## dissociation of adsorbed CHCHNH into adsorbed CHCHN and H on the Al/Ni-terminated NiAl(110) surface
rev-vdW-DF2 results
N-H distance in the transition state (breaking bond): 1.51 Å
magnitude of the transition state's imaginary frequency (rigid slab): 1087 cm-1
net Bader charge on the adsorbate in the transition state: -1.67 e
zero-point correction to the forward barrier: -0.19 eV

## bare Ru(0001), surface Ru atom (bonded to 9 Ru, and to 2 C and Cr of the adsorbate; 0.1 Å above the adsorbate-free surface's top heavy atom; one of 2 alike) beside reacted Cr(CO)6 (split into C4CrO4 (on Ru) and 2 × CO (on Ru)), coverage 0.99 per nm²
r²SCAN on r²SCAN+rVV10 geometries results
remark: other products may be lower
Bader charge of Ru (ground state): 0.10 e
Bader charge of Ru (with the core hole, counting its charge): -0.20 e

## MgF2(110), reaction Mg(hfac)* + F* + Hhfac(g) → Mg(hfac)2* + HF(g) at a top Mg atom (originally bonded to 5 F), 1.58 nm² cell
ωB97M-V//r²SCAN+rVV10 results
remark: not checked against measurements; a state may be metastable
reaction energy of the ligand's uptake: 0.45 eV

## bare W(110), HfCl4 adsorbed on a full inhibitor layer of benzenethiol (bound by PhSH → C6H5* + S* + ½ H2; 2.0 per nm²), 1.48 nm² cell, gas at 10 Pa
transition-state theory on rev-vdW-DF2//r²SCAN+rVV10 results
remark: not checked against measurements; with estimated vibrations
log10 of the equilibrium fractional coverage by the intact molecule, ignoring reactions (250 °C): -4.1

## a-HfO2 slab with 6.7 surface OH per nm², AsH3 adsorbed, in-plane cell area 1.19 nm²
r²SCAN+rVV10 results
remark: one patch of a glass that a learned potential made
shortest distance from the molecule's As to the surface's Hf: 3.15 Å
net Bader charge of the adsorbed molecule: 0.04 e

## (Gd,Si):HfO2, tetragonal P42/nmc, 6.25% Gd plus 3.12% Si cation-site substitution with compensating vacancies on 1.56% of O sites, no applied stress, one SQS realization with cell contents Hf29Gd2SiO63
LDA results
remark: not checked against measurements; the tetragonal cell is distorted, and is tetragonal only on average
shortest edge of the pseudocubic cell: 5.031 Å
middle edge of the pseudocubic cell: 5.063 Å
longest edge of the pseudocubic cell: 5.102 Å

## cuprite (copper(I) oxide), Sn interstitial, in the most stable geometry along its diffusion pathway
HSE06 results
remark: a rival form or path lies close; not checked against measurements
relaxation volume (charge +2, Fermi level at the valence band top): 24.0 Å³
relaxation volume (charge +2, Fermi level at the conduction band bottom): 31.6 Å³

## the gas-phase dissociative ionization e⁻ + GeH3(OtBu) → GeH2(OtBu)⁺ + H + 2 e⁻
PBE0-D3(BJ)//ωB97X-D3(BJ) results
remark: not checked against measurements
thermochemical threshold energy at 0 K: 10.34 eV

## amorphous Si3N4 surface with 4.3 NH2 nm⁻² and 4.3 NH nm⁻², reaction [C5H7O2]* + Mo(cht)(CO)3 → [C5H7O2]Mo(cht)(CO)2* + CO (Mo(cht)(CO)3 = tricarbonyl(cycloheptatriene)molybdenum) at a full inhibitor layer of acetylacetone (enol) (bound by Hacac + NH2* → C5H7O2* + NH3; 3.4 per nm²), less one molecule per cell,, 1.16 nm² slab cell, gas phase at 10 Pa
transition-state theory on rev-vdW-DF2//r²SCAN+rVV10 results
remark: not checked against measurements; an unconfirmed saddle; its edge-sharing tetrahedra may be unusually reactive; one patch of a glass that a learned potential made; the slab has a lower form; with estimated vibrations
log10 of the net rate per site in s⁻¹, ignoring competing reactions (150 °C): -11.2
log10 of the net rate per site in s⁻¹, ignoring competing reactions (250 °C): -9.2
log10 of the net rate per site in s⁻¹, ignoring competing reactions (350 °C): -7.8

## N dangling bond (backed by two Si) near the interface of Si3N4 on Si(111), 3.1 Å into a-Si3N4 from interface 2, EF = E_VBM(Si), H2 molecule reference
HISS results
remark: one site in one model; not checked against measurements
formation energy from the H-passivated site (charge 0): 2.35 eV
formation energy from the H-passivated site (charge -1): 1.87 eV

## loss of one Br atom from adsorbed SiBr2 to the surface, forming SiBr* and Br*, on Si-terminated Mo3Si(110)
r²SCAN+rVV10//rev-vdW-DF2 results
remark: not checked against measurements
reaction energy (each species adsorbed separately): -0.12 eV

## MoO(CH2CHCH2)/Mo(111)
rev-vdW-DF2 results
remark: this method missed its lab check
formation energy (against Mo(s), CH4(g), H2O(g) and H2(g)): 0.04 eV

## amorphous Al2SiO5, reaction Si-O + H2O → Si-OH + H-O of one molecule with one Si-O bond, at one 1.61 Å bond picked as typical, with the attacked Si bonded to 4 O, and the leaving O to 2 Si at an angle of 144° to the bond, in the product
r²SCAN+rVV10 results
remark: a learned potential made the glass
distance from the attacked Si to the leaving O: 2.76 Å
distance from the attacked Si to the molecule's O: 1.66 Å
distance from the molecule's O to the transferred H: 2.30 Å
distance from the leaving O to the transferred H: 0.98 Å

## clean (10-10) surface of AlN, surface Al atom (bonded to 3 N, and to N of the adsorbate; level with the adsorbate-free surface's top heavy atom; one of 3 alike) beside the adsorbed product of the step Hf(NMe2)4 → Hf(NMe2)3* + NMe2*, adsorbed at an areal density of 1.08/nm²
r²SCAN on r²SCAN+rVV10 geometries results
remark: the product may have lower forms
Bader charge of Al (ground state): 2.40 e
Bader charge of Al (with the core hole, counting its charge): 2.68 e
range of the initial-state Al 2p3/2 shifts over the like atoms (highest less lowest): 0.37 eV

## dissociation of SiH2N(C(CH3)(NCH3))(CH3)* into Me-amd* and SiH2* on Cu(111), Me-amd: N,N'-dimethylacetamidinate
harmonic transition-state theory on r²SCAN+rVV10//rev-vdW-DF2 results
remark: the same calculation in rev-vdW-DF2 missed its lab check on barriers
log10 of the forward rate constant in s⁻¹ (200 °C): 5.6
log10 of the forward rate constant in s⁻¹ (300 °C): 6.8
log10 of the forward rate constant in s⁻¹ (400 °C): 7.6
log10 of the backward rate constant in s⁻¹ (300 °C, per site at unit coverages): 9.7

## an isolated pair of neutral Ne and Sb atoms, lowest electronic state found, relative to the separate atoms
scalar-relativistic PBE0 results
remark: not checked against measurements
interaction energy (3 Å apart): 0.112 eV
interaction energy (3.25 Å apart): 0.046 eV